Formula, Space group, Method, Result
Mo₃Rh₃Pd₂, "Immm, orthorhombic", r²SCAN, density of states at the Fermi energy 0.83 per eV per atom
SrEu2Ti2O7, I4/mmm, r²SCAN, mn* parallel to the (001) plane 1.6 m₀; me*[001] 5.9 m₀
LaIrSiH, "P4/nmm, tetragonal", r²SCAN, average interband contribution to Im(ε) in the 800–2500 nm range 8.6
La₄RhIn₁₂, "Im3̄m, cubic", r²SCAN, modulus of rigidity (G) 40.2 GPa; Young modulus 99.5 GPa; Poisson coefficient 0.24; density 7.71 g/cm3; bulk modulus of elasticity 63.4 GPa; universal anisotropy index A^U 0.00